transition-state theory on optB88-vdW//r²SCAN+rVV10 (no better than guessing on published processes) predicts that the initial uptake of MoCl5 after the inhibitor trimethylamine (100 Pa; a layer with a one-molecule gap in each cell wherever it stays) on bare W(110) versus amorphous Si3N4 with 4.3 NH2 and 4.3 NH per nm² (at 10 Pa precursor) (remark: r2SCAN+rVV10 missed its lab check on sticking probabilities; first steps on ideal surfaces, not a film's selectivity; one patch of a glass that a learned potential made; the slab has a lower form; this approach missed its lab check on selectivity; uptake on Si3N4 may be too high; uptake on W(110) is rough) has a log10 of the relative uptake rate on W(110) versus Si3N4 at 250 °C of 0.0, a log10 of the relative uptake rate on W(110) versus Si3N4 at 400 °C of 0.0 and a log10 of the relative uptake rate on W(110) versus Si3N4 at 550 °C of 0.4.